Calculated properties

At the LAK ΔSCF on r2SCAN geometries level, an O atom (neighbours Zn at 1.87 Å (which has 4 O), Zn at 1.87 Å (3 O), In at 2.05 Å (5 O); 2.54 Å from the defect) at an O vacancy (charge +2; the missing O was bonded to 1 In, 1 Ga and 1 Zn; nearest metals In at 2.1 Å, Zn at 2.2 Å, Ga at 2.4 Å, Zn at 2.9 Å and Zn at 3.0 Å) in amorphous InGaZnO4 (remark: not checked against measurements; a learned potential made the glass; without the cell's charged background, about 0.2 eV higher per unit of positive charge) shows an O 1s core-level shift (CLS) from the mean O binding energy in the pristine film of -0.32 eV.
According to HSE06 ΔSCF on r2SCAN+rVV10 geometries, an O atom (bonded to O and Si of the surface) of reacted atomic O (turned into HO2 (with OH from the slab, on Si)) on OH-terminated α-cristobalite SiO2(101) bearing 4.9 single Si–OH groups per square nanometer (adsorbed at an areal density of 0.61/nm²) (remark: not checked against measurements; other products may be lower; less sure, as electrons probably drifted into a level that the hole pulls down) has an EB(O 1s) − EB(O 1s of O bonded to 2 H in gas-phase H2O) of -0.59 eV.
According to PBEsol ΔSCF on r2SCAN geometries, a complex of a Hf-site vacancy and the H interstitial in monoclinic hafnia (P21/c, no. 14) (charge -3, atom: O with 1 H at 0.99 Å and 2 Hf at 2.07 to 2.15 Å, 1.0 Å from the defect) (remark: such values missed their lab check) has an O 1s core-level shift relative to the same site in the perfect crystal of 0.41 eV and an O 1s BE shift referenced to the mean over O sites in the pristine host of 0.18 eV.
According to r2SCAN ΔSCF, a substitutional Na impurity at the Cu site in copper(I) oxide (Pn-3m, no. 224) (charge 0, atom: O with 3 Cu at 1.81 Å and 1 Na at 2.10 Å, 2.1 Å from the defect) (remark: such values missed their lab check) has an O 1s core-level binding energy shift from the defect-free crystal of -0.82 eV, an initial-state term of ΔEB(O 1s) (defective minus perfect crystal) of -0.90 eV and a core-hole screening component of the oxygen 1s XPS chemical shift vs. the defect-free crystal of 0.08 eV.
According to r2SCAN ΔSCF on r2SCAN+rVV10 geometries, an O atom (bonded to C, and to Cu of the surface) of intact adsorbed CF3COOH on pristine copper (111) substrate (adsorbed at an areal density of 1.14/nm²) (remark: not checked against measurements) has an O 1s BE shift (after adding the work function of the surface without adsorbates, reference: O attached to C in CF3COOH vapor) of -2.30 eV, an O 1s BE shift, initial-state part (adsorbate-free surface WF added, reference: O bonded to C in gas-phase CF3COOH) of 1.02 eV and a core-hole screening part of the O 1s CLS relative to O bonded to C in an isolated CF3COOH molecule, with the pre-adsorption surface work function added to the binding energy of -3.32 eV.
According to HSE06 ΔSCF on r2SCAN geometries, the O atom (of those within 4 Å) whose 1s level changes most at an O vacancy holding one H (charge -1; with two electrons trapped on metals) in amorphous In-Ga-Zn oxide (In:Ga:Zn = 4:1:1) (remark: not checked against measurements; a learned potential made the glass; without the cell's charged background, about 0.2 eV higher per unit of positive charge; most sites may ionize in a larger cell; some sites aren't minima in HSE06; some sites include a lasting rearrangement of the glass; most sites are probably less stable than at charge +1) has an average O 1s binding energy shift of 10 sites with respect to the O average in the defect-free film of -0.42 eV, an O 1s chemical shift with respect to the average O 1s binding energy in the defect-free film, lowest of 10 sites of -1.02 eV and a ΔBE(O 1s) relative to the O mean in the defect-free film (max of 10 sites) of 0.13 eV.
According to PBEsol ΔSCF on HSE06 geometries, an O atom (bonded to 3 Al at 1.76 to 1.95 Å; 2.6 Å from the defect's centre; 5.6 Å into the amorphous Al2O3 from the interface) at an O vacancy (charge 0; 4.5 Å into the amorphous Al2O3 from the interface) in a stack of Al2O3-covered, cation-terminated In0.5Ga0.5As(001) (remark: atoms' shifts narrowly missed their lab check; one small model of the interface; the alloy is an ordered stand-in) has a ΔBE(O 1s) vs. the interior mean of defect-free amorphous Al2O3 of -0.84 eV, an initial-state O 1s CLS vs. the mean line of the defect-free a-Al2O3 interior of -0.25 eV and a core-hole relaxation contribution to the O 1s chemical shift vs. the defect-free a-Al2O3 interior average of -0.59 eV.
At the HSE06 ΔSCF on r2SCAN geometries level, an O atom (neighbours In at 2.04 Å (which has 5 O), In at 2.11 Å (5 O), In at 2.15 Å (6 O); 2.53 Å from the defect) at an O vacancy holding two H (charge 0; as two H on metals; the missing O was bonded to 3 In and 1 Ga; nearest metals Ga at 1.8 Å, In at 2.3 Å, In at 2.7 Å, In at 2.7 Å and In at 3.4 Å) in amorphous InGaZnO_x (In/Ga/Zn molar ratio 3/1/1) (remark: not checked against measurements; a learned potential made the glass) shows an O 1s core-level shift (CLS) from the mean O binding energy in the pristine film of -0.52 eV.